We ran DFT (PBEsol) on rhombohedral Pd₃Rh₂ (space group #166) (at 4 GPa) and found that its density of states within about 0.2 eV of the Fermi energy is 1.679 states/eV per atom. When orthorhombic Ag₂BaPd (space group #63) ((100) in-plane biaxial strain of +1.6%, no out-of-plane cell relaxation) is calculated with SG4, the density of states within about 0.2 eV of the Fermi energy is 0.381 states/eV per atom, the ΔE vs. the undeformed cell is 2.424 meV atom⁻¹ and the direction-averaged in-plane stress σip (positive for tension) is 1.188 GPa. When tetragonal InMgSbSn (space group #99) (ε_[001] = +1.5%, uniaxial) is calculated with DFT (PBEsol) (remark: doubtful), the density of states within about 0.2 eV of the Fermi energy is 0.418 states/eV per atom and the mean carrier speed at the Fermi energy is 9.381 10⁵ m/s. When rhombohedral Al₅As₄P (space group #166) (+3.6% uniaxial deformation along [0001], cell otherwise fixed) is calculated with r²SCAN+D3(BJ), the density of states within about 0.2 eV of the Fermi energy is 0.319 states/eV per atom. We ran DFT (r2SCAN) on infinite-layer SrCuO2 (space group P4/mmm) (+1.5% uniaxial strain along [001]) and found that its density of states within about 0.2 eV of the Fermi energy is 0.172 states/eV per atom, its mean carrier speed at the Fermi energy is 6.957 10⁵ m/s, its ΔE vs. the undeformed cell is 1.510 meV atom⁻¹ and its stress along the uniaxial loading direction (positive for tension) is 2.456 GPa. We ran DFT (r2SCAN) on orthorhombic AgCuMn₄Pt₂ (space group #21) ((001) plane strained biaxially by +2%) and found that its density of states within about 0.2 eV of the Fermi energy is 0.357 states/eV per atom and its maximum site-projected spin moment is 3.829 μB. We ran DFT (LDA) on Hf5AlC2 (space group P-6m2) and found that its density of states within about 0.2 eV of the Fermi energy is 0.392 states/eV per atom. When orthorhombic Ni₆TaV (space group #25) is calculated with BLYP, the density of states within about 0.2 eV of the Fermi energy is 0.747 states/eV per atom.